First-principles data

According to HSE06, Zr on La's site in hexagonal La2O3 (space group P-3m1) (charge 0, spin 1/2, about Cs symmetry, nucleus: La with 7 O at 2.37 to 2.78 Å, 3.53 Å from the atom with the most spin, mean of 2 alike) (remark: hardly checked against measurements for such a metal; this charge is never the stable one; the isotropic part lacks core polarization) has a principal ¹³⁹La hyperfine value (smallest in size) of -8.41 MHz, a principal ¹³⁹La hyperfine value (middle in size) of -10.6 MHz and a principal ¹³⁹La hyperfine value (largest in size) of -11.7 MHz. According to r2SCAN+rVV10//rev-vdW-DF2, *SiBr₂CH₃ decomposition to *CH₃ + *SiBr₂ over the Si-terminated (021) facet of ZrSi₂ (lattice constants c < a < b) (remark: the same calculation in rev-vdW-DF2 missed its lab check) has an activation barrier from the adsorbed reactant of 1.63 eV.